First-principles data

WC run on PdSi (001) surface (space group No. 198), d_slab = 9.8 Å finished: density of states within about 0.2 eV of the Fermi level = 0.366 states/eV per atom
DFT (PBE) run on CuAlTe2 (space group I-42d), (110) surface, 4.3 Å film finished: ionization potential = 5.5 eV
DFT (PBEsol) run on Mg4Se3Te (space group Cm), (010) surface, 4.3 Å film finished: mean distance to the nearest neighbour = 2.526 Å, distance between the film's outermost nuclei = 3.198 Å, shortest distance between two atoms = 2.493 Å
DFT (PBEsol) run on C2SiZr (space group No. 186) finished: calculated widest gap near the Fermi level = 0.643 eV, calculated gap between filled and empty levels = 0.643 eV
DFT (PBEsol) run on FeNiPt (11-20) surface (space group No. 156), d_slab = 6.6 Å finished: mean distance to the nearest neighbour = 2.427 Å, distance between the film's outermost nuclei = 5.288 Å, shortest distance between two atoms = 2.341 Å
DFT (PBE) run on GeSi3 (space group No. 160), substitutional arsenic on the germanium site, +4.5% biaxial strain in the (0001) plane (cubic {111}), 12.5% As substitution finished: lattice constant a = 4.096 Å, lattice constant c = 18.72 Å, mean distance from the doped site to its 4 nearest neighbours = 2.509 Å, change in volume per atom = -0.915 %
DFT (PBE) run on CsBiF6 (space group R-3), (11-20) surface, 12.4 Å film finished: surface energy = 0.1 J/m²
DFT (PBE) run on AlAsGaSb (space group No. 6) finished: calculated gap between filled and empty levels = 0.180 eV
PBEsol+D3(BJ) run on Cd6HgMg5S6Te6 (space group No. 157) finished: hole mass (harmonic mean over directions) = 0.269 m_e
PBE+D3(BJ) run on 2H epsilon-GaSe, substitutional arsenic on the selenium site (site 2 of 2), -0.75% (0001) epitaxial strain, dopant fraction 1/16 (remark: doubtful) finished: net spin moment of the cell = 0.208 μB, largest spin moment on one atom = 0.021 μB
DFT (PBE) run on C6Nb3Ta2W (100) surface (space group No. 12), d_slab = 14.1 Å finished: density of states within about 0.2 eV of the Fermi level = 0.379 states/eV per atom
MACE-MPA-0 (machine-learned potential) run on AgKO3Si (space group No. 15) finished: volume = 15 Å³ per atom
GFN1-xTB (tight binding) run on CGeSi (space group No. 156) finished: density of states within about 0.4 eV of the Fermi level = 0.104 states/eV per atom
r2SCAN+rVV10 run on AlSb, film, in (100) orientation,, t ≈ 14 Å, outermost Sb atoms replaced with P (remark: doubtful) finished: density of states within about 0.2 eV of the Fermi level = 0.524 states/eV per atom
PBE+D3(BJ) run on stishovite (SiO2) (space group P42/mnm), (001) surface, 4.0 Å film (remark: doubtful: it includes the strain energy of another functional's geometry) finished: surface energy = 3.3 J/m² [expt.: SiO2 (phase not stated): mean surface energy 0.287 J/m² (surface free energy in vacuo)]
SCAN run on CGe2Sn3 (space group No. 156), neutral germanium vacancy (site 2 of 2), periodic cell with 24 atoms finished: density of states within about 0.4 eV of the Fermi level = 0.296 states/eV per atom
DFT (r2SCAN) run on CHfNZr (space group No. 160) finished: energy of formation = -1.6 eV per atom
DFT (PBEsol) run on CaCl2-type CaBr2 (space group Pnnm), (001) surface, 8.6 Å film finished: ionization potential = 6.8 eV
DFT (r2SCAN) run on NiPd (10-11) surface (space group No. 166), d_slab = 7.0 Å finished: work function = 4.8 eV
HSE06@PBE run on Cl2Sr (space group No. 58) finished: calculated smallest direct gap = 6.731 eV [expt.: Cl2Sr (Fm-3m): band gap 7.5 eV]
DFT (PBE) run on CuLaSi (space group No. 194), substitutional zinc on the silicon site, site fraction 1/8 finished: density of states within about 0.4 eV of the Fermi level = 0.696 states/eV per atom
HSE06@PBE run on MgO2Zn (11-20) surface (space group No. 156), d_slab = 4.9 Å finished: electron affinity = 3.2 eV
rev-vdW-DF2 run on alpha-GeSe, two-dimensional crystal, 1L (remark: doubtful) finished: mean electron mass = 0.19 electron masses
HSE06@PBE run on w-BN (space group P63mc) finished: calculated band gap = 6.6 eV [expt.: BN (phase not stated): band gap 6.4 eV (300 K, indirect)]
DFT (LDA) run on MoSeTe (space group No. 186) finished: energy of formation = -0.5 eV per atom
rev-vdW-DF2 run on PtS2Se2Ti (space group No. 164), substitutional antimony on the platinum site, site fraction 1/4 finished: substitution energy = 0.8 eV
DFT (PBEsol) run on TaW2 (001) surface (space group No. 69), d_slab = 6.8 Å finished: density of states within about 0.2 eV of the Fermi level = 0.888 states/eV per atom
EAM (force field) run on TiCuAl4 (space group P4/nmm) (remark: doubtful: it relaxed to a cell whose proportions differ from the given one's by over 8%; without LO-TO splitting) finished: top optical phonon = 283 cm⁻¹
r2SCAN+D4 run on 2H-CSi (10-10) surface (space group No. 186), H-passivated thin film, t = 8.0 Å (remark: doubtful: it includes the strain energy of another functional's geometry) finished: surface energy relative to the bulk and H2 molecules = 0.156 J/m²
DFT (PBEsol) run on Ag2GaLi (space group No. 225) finished: lattice constant a = 6.251 Å, density = 7.952 g/cm³, mean distance to the nearest neighbour = 2.707 Å, mean distance from Ga to its 8 nearest neighbours = 2.707 Å
DFT (PBEsol) run on CdGeN2 (11-20) surface (space group No. 156), d_slab = 4.9 Å finished: electron affinity = 5.1 eV
HSE06@PBE run on O2PbSn (space group No. 99), two-dimensional crystal, 3-layer (remark: doubtful) finished: electron affinity = 5.1 eV